DFT results

formula  space group  theory  cell volume per atom [Å3/atom]
trigonal BaYCu$_2$Si$_2$  P-3m1  LDA  20.3